crystal  symmetry  system  theory  remark  result
H$_3$PO$_4$-mediated Zr–O bond scission in the ZrO$_2$ model cluster Zr(OH)$_3$-OZr(OH)$_3$ in water  -  plus 3 explicit H2O, etchant conc. 1 M, route beginning with attachment of the incoming group to the metal  PBE0-D3(BJ)/SMD//B3LYP-D4  this method missed its lab check; includes the metal's uptake of water; the metal may hold too few waters; forms with a further bridge, which can be much lower, were left out  Gibbs energy of the product complex relative to the separated reactants (25 °C) -91.0 kJ/mol
an extra Rh atom in amorphous Y2Si2O7  -  charge +2, Fermi level at mid-gap, mean over cells' lowest sites  r²SCAN+rVV10 on r²SCAN geometries  not checked against measurements; a learned potential made the glass  solution energy (against bulk Rh) 2.80 eV; solution energy (against a free Rh atom) -2.98 eV
Sc-substituted Pbca HfO$_2$ (antipolar orthorhombic), Sc/(all cations) = 12.5%, compensating O vacancy site fraction = 3.12%  -  coherent with the (111) plane of the polar phase at +2% biaxial strain, in its own most stable orientation, one SQS supercell (Hf$_{28}$Sc$_4$O$_{62}$)  r²SCAN+rVV10  -  volume per cation site 33.80 Å³; mean in-plane stress (positive if tensile) 7.3 GPa
Nb-Al compound NbAl$_3$  I4/mmm, no. 139  Ti substituting for Nb  RPBE on r²SCAN geometries  not checked against measurements  solution energy (against bulk Ti and bulk Nb) 0.17 eV
amorphous gallium-zinc oxide (2:1 Ga:Zn)  -  Ga atom (bonded to 4 O; 3.98 Å from the defect) at interstitial H (charge -1; as a hydroxyl; nearest metals Ga at 2.4 Å, Zn at 2.5 Å, Zn at 2.7 Å, Ga at 3.2 Å and Ga at 3.2 Å)  r2SCAN meta-GGA  such values missed their lab check; a learned potential made the glass; metals trap two of the electrons  quadrupole coupling C_Q of ⁷¹Ga -8.0 MHz; field-gradient asymmetry η 0.70
hydroxylated α-Al2O3(1-102), with 4.1 terminal OH and 4.1 bridging OH per nm², after adsorbing 0.8 HCl per nm²  -  removal of one surface atom as H2O(g), 1.22 nm² surface cell  rev-vdW-DF2//r²SCAN+rVV10  not checked against measurements; an upper bound; the starting surface has a lower form  removal energy (at the easiest site found, with any ligands taken from the surface) 1.67 eV
(2×1)-reconstructed Si(100) surface with each dimer capped by one NH$_2$ and one H and all NH$_2$ on the same side of the row  -  band of the antisymmetric C-H stretch of CH3 bonded to Si (6 modes per cell) at the reacting site after the step N-H* + SiMe3(NMe2) → N-SiMe3* + HNMe2, cell area 1.2 nm²  rev-vdW-DF2  not checked against measurements; the product may have lower forms  infrared intensity (per cell, field normal to the surface) 21 km/mol
amorphous SiO2 of low density  -  reaction Si-O + NH3 → Si-NH2 + H-O of one molecule with one Si-O bond, at one 1.63 Å bond picked as typical, with the attacked Si bonded to 4 O, and the leaving O to 2 Si at an angle of 127° to the bond, at the transition state  r²SCAN+rVV10  the glass is a bond-switching model  Bader charge of the attacked Si 3.21 e; Bader charge of the leaving O -1.52 e; Bader charge of the molecule's N -1.55 e; Bader charge of the transferred H 0.64 e
CH$_3$OH* on Cl-precovered Mo(110), 8.9 Cl nm⁻²  -  surface cell area 1.12 nm²  rev-vdW-DF2  this method missed its lab check on clean surfaces  adsorption energy (negative if bound) -0.20 eV
MoP (molybdenum phosphide)  P-6m2, no. 187  vacancy-mediated migration of Ta, substitutional on the Mo site, paired with V_Mo  optB86b-vdW on r²SCAN geometries  not checked against measurements; a structure wasn't relaxed in its final electronic state; activation energies built on it missed their lab check  migration barrier (within the (001) plane) 4.09 eV; upper bound on the migration barrier (in all three dimensions) 5.82 eV; top of the highest hop in which the guest moves (above the lowest guest-vacancy pair) 4.07 eV
CoCl$_2$* dissociation to CoCl* and Cl* on the Al/Co-terminated CoAl(110) surface with 17.6 preadsorbed Co atoms per nm²  -  surface cell area 0.91 nm²  harmonic transition-state theory on RPBE//rev-vdW-DF2  the barrier may be too high, as the path starts above the reactants' lowest state; may include the slab's own magnetism  log10 of the reaction probability per collision from the gas (300 °C) 0.0
interstitial O near the interface of monoclinic HfO2(001) on amorphous SiO2  -  5.1 Å into the monoclinic HfO2 from interface 2, bonded to 3 Hf + 1 O at charge +2, bonded to 3 Hf at charge -2  HSE06 hybrid DFT  one site in one model; the defect moves or rebonds away from this site; not converged with the cell's size; this method missed its lab check  effective correlation energy U (charge +1) -0.47 eV